Computed values

| Crystal | Symmetry | Case | Method | Softest optical mode frequency at q = 0 (negative if unstable) [1/cm] |
|---|---|---|---|---|
| rhombohedral LaAuO2 | R-3m | +1.5% biaxial strain in the (0001) plane, other dimensions held | DFT-HSE06 | 80.84 |